| crystal | case | method | remark | result |
|---|---|---|---|---|
| reaction Ru(dmpd)2* + O* → Ru(CH3C(CH)CHC(CH2)CH3)(dmpd)* + OH* on Ru(10-15) | dmpd: 2,4-dimethylpentadienyl | harmonic transition-state theory on optB88-vdW//rev-vdW-DF2 | the same calculation in rev-vdW-DF2 missed its lab check on barriers; a much lower path may exist | lg(kf/s⁻¹) at 200 °C, site-normalised, unit coverages -3.5; lg(kf/s⁻¹) at 300 °C, site-normalised, unit coverages -0.8; lg(kf/s⁻¹) at 400 °C, site-normalised, unit coverages 1.2; log10 of the reverse reaction rate per site in s⁻¹ at unit coverages and 300 °C -11.4 |
| dimerized Si(100)-(2×1) with one terminal Si-H bond per dimer atom | etch step (*Si)2(*SiH)SiF + HF(g) → (*Si)2SiF2 + *SiH2 (HF breaking the Si-Si dimer bond; biaxially strained by +2%), 1.23 nm² cell | rev-vdW-DF2//r2SCAN+rVV10 | not checked against measurements | binding energy of the reactant to the surface (negative if bound) -0.37 eV; product energy minus the sum of the isolated reactant energies -1.48 eV |